According to PBEsol, orthorhombic ordered Mg$_{0.5}$Cd$_{0.5}$B$_2$ (#69) has a density of states within about 0.4 eV of the Fermi level of 0.222 states/eV per atom and an energy relative to the Pmmm order of 0.950 meV/atom.